When YScAg (I4mm) is calculated with DFT-PBEsol, the enthalpy of formation is -0.16 eV per atom.